{"formula": "tetragonal KCuTe", "sg": "P4/nmm, No. 129", "xc": "PBEsol", "remark": "doubtful", "static relative permittivity": 13}
{"formula": "cubic ordered ZnTe₀.₇₅Se₀.₂₅", "sg": "P-43m, No. 215", "xc": "LDA", "remark": "doubtful", "static relative permittivity": 11}
{"formula": "trigonal CaMg₂As₂", "sg": "P-3m1, No. 164", "case": "at 2 GPa", "xc": "PBEsol", "static relative permittivity": 15}
{"formula": "tetragonal ordered Ga₀.₅Al₀.₅P", "sg": "P-4m2, No. 115", "xc": "PBE+D3", "static relative permittivity": 11}
{"formula": "cubic Nb₃VFe₄Sb₄", "sg": "P-43m, No. 215", "xc": "PBEsol", "remark": "doubtful", "static relative permittivity": 48}
{"formula": "rhombohedral ordered Sc₀.₅Al₀.₅N", "sg": "R-3m, No. 166", "xc": "PBEsol", "static relative permittivity": 31}
{"formula": "cubic LiAg₃Br₄", "sg": "Pm-3m, No. 221", "xc": "PBEsol", "static relative permittivity": 19}
{"formula": "ScAlGaN3", "sg": "P3m1", "xc": "PBEsol", "static relative permittivity": 38}
{"formula": "cubic HfNiGe", "sg": "F-43m, No. 216", "xc": "PBEsol", "remark": "doubtful", "static relative permittivity": 24}
{"formula": "tetragonal BAl₂P₂As", "sg": "I-4m2, No. 119", "xc": "PBEsol", "remark": "doubtful", "static relative permittivity": 12}
{"formula": "rhombohedral Sr₂NBr", "sg": "R-3m, No. 166", "xc": "PBEsol", "static relative permittivity": 15}
{"formula": "rhombohedral ordered In₀.₅Sc₀.₅N", "sg": "R3m, No. 160", "xc": "PBEsol", "static relative permittivity": 13}